First-principles data

Formula; Symmetry; Case; Theory; Substitutional energy [eV]
TiIrZnGa; F-43m; Cd substituting for Ga, 1 in 8; PBEsol; 1.04